Calculated properties

Within r²SCAN shifted to the HSE06 gap, KOsF8 (P4/nmm) is found to have a real part of the refractive index at 589 nm with the electric field perpendicular to c of 1.77 and a refractive index nc at 589 nm of 1.74.